MgPb5SSe5 [P2/m], +4.5% (001) biaxial strain; r2SCAN; energy relative to the unstrained structure: 23.91 meV per atom; average of the two in-plane principal stresses (tension taken as positive): 2.934 GPa
MgZn3O4 [P3m1], +2.25% uniaxial strain along [0001], other dimensions held; PBEsol; energy relative to the unstrained structure: 2.822 meV per atom; σ_uniaxial (tensile > 0): 4.440 GPa
CdZnSSe [Pmm2], +1.2% biaxial strain in the (001) plane; Stillinger-Weber (force field); energy relative to the unstrained structure: 2.307 meV per atom; average of the two in-plane principal stresses (tension taken as positive): 1.286 GPa
ScGaAlN3 [Imm2], -2% (001) biaxial strain; MACE-MPA-0 (machine-learned potential); energy relative to the unstrained structure: 12.09 meV per atom; average of the two in-plane principal stresses (tension taken as positive): -9.911 GPa
Pb3CdS2Se2 [R3m], sheared by +3.6% between the [11-20] and [1-100] axes; SG4; energy relative to the unstrained structure: 2.367 meV per atom; stress in shear: 0.830 GPa
BiSbV2O8 [P2], +1.5% (100) biaxial strain; r2SCAN; energy relative to the unstrained structure: 1.353 meV per atom; average of the two in-plane principal stresses (tension taken as positive): 0.862 GPa
AlNbO4 [P2/c], +2% (100) biaxial strain; r2SCAN; energy relative to the unstrained structure: 7.714 meV per atom; average of the two in-plane principal stresses (tension taken as positive): 6.185 GPa
InAl2P3 [I-4m2], +2% (001) biaxial strain; MS-B86bl; energy relative to the unstrained structure: 6.481 meV per atom; average of the two in-plane principal stresses (tension taken as positive): 2.308 GPa
gahnite (ZnAl2O4), [110] axis strained uniaxially by -0.75%; rigid-ion Morse (force field); energy relative to the unstrained structure: 0.403 meV per atom; σ_uniaxial (tensile > 0): -1.858 GPa
Ba2Cu3AgO4 [C2/m], +2% uniaxial strain along [010], other dimensions held; PET-OMAD-S (machine-learned potential); energy relative to the unstrained structure: 2.091 meV per atom; σ_uniaxial (tensile > 0): 1.993 GPa
cubic BN, [001] axis strained uniaxially by +1.2%; optB88-vdW; energy relative to the unstrained structure: 1.825 meV per atom; σ_uniaxial (tensile > 0): 8.717 GPa
CrSi2 [Fddd], +1% biaxial strain in the (001) plane; rev-vdW-DF2; energy relative to the unstrained structure: 2.125 meV per atom; average of the two in-plane principal stresses (tension taken as positive): 2.828 GPa
CdZnIn4O8 [R3m], +1.6% (0001) biaxial strain; r2SCAN; energy relative to the unstrained structure: 5.394 meV per atom; average of the two in-plane principal stresses (tension taken as positive): 4.024 GPa
VAu4 [I4/mmm], -3% (001) biaxial strain; LDA (remark: doubtful); energy relative to the unstrained structure: 12.81 meV per atom
Rb3TeF [Pm-3m], +2% biaxial strain in the (001) plane; PET-OMAD-S (machine-learned potential); energy relative to the unstrained structure: 2.954 meV per atom; average of the two in-plane principal stresses (tension taken as positive): 0.780 GPa
In2Ga2AsP2Sb [P2], +1% (100) biaxial strain; MACE-MPA-0 (machine-learned potential); energy relative to the unstrained structure: 1.165 meV per atom; average of the two in-plane principal stresses (tension taken as positive): 0.703 GPa